Calculated properties

compound & space group & case & theory & surface energy [J/m2] \\
\hline
Fe₂CoAl & F4̄3m, No. 216 & (110)-oriented surface, film thickness 6.0 Å & PBEsol & 2.57 \\
Mo2CrRuN4 & P3m1 & (11-20) surface, 7.0 Å film & r2SCAN & 2.12 \\
CoPt & P4/nmm, No. 129 & (101)-oriented surface, film thickness 10.0 Å & r2SCAN & 2.01 \\
Ba2Sr3Pd & Immm & (100) surface, 8.8 Å film & SevenNet-0 (machine-learned potential) & 0.19 \\